First-principles data

At the HSE06 level, Pb2Bi2S5 (P-3m1) (P-3m1 order with 29% unlike pairs) shows a calculated bandgap of 1.2 eV.
At the HSE06 level, TiW₂ (P6₃/mmc, no. 194) shows a calculated bandgap of 0.0 eV.
According to HSE06+D3(BJ), TiTeSe₂ (Pm, no. 6) (uniaxially strained by +3.6% along [100], zero transverse strain) has a calculated bandgap of 0.0 eV.
At the DSH level, p-chloranil (C₆Cl₄O₂) ((001) plane strained biaxially by +1.5%, remaining dimensions unchanged) shows a calculated bandgap of 4.5 eV.
According to sX-LDA, Ca2AgBiS4 (P2/m) has a calculated bandgap of 1.9 eV.
According to PBEsol, Ga₂Al₅P₄As₃ (R3m, no. 160) has a calculated bandgap of 1.1 eV.
At the SCC-DFTB+LJ (tight binding) level, C₂₄H₁₈N₆ (P1̄, no. 2) (1 GPa) shows a calculated bandgap of 0.4 eV.
According to HSE06, SnGe₁₁ (C222, no. 21) ((010) in-plane biaxial strain of -1.5%) has a calculated bandgap of 0.5 eV.
At the HSE06@PBE level, ordered Mg₀.₅Cd₀.₂₅Zn₀.₂₅O (Pm, no. 6) (uniaxially strained by +1.6% along [100], zero transverse strain) shows a calculated bandgap of 2.9 eV.
At the HSE06 level, La5Bi4As (Immm) shows a calculated bandgap of 0.0 eV.
At the AM05 level, MgNbFe2 (Fm-3m) shows a calculated bandgap of 0.0 eV.
At the r2SCAN level, La5PSb4 (I4/mmm) shows a calculated bandgap of 0.0 eV.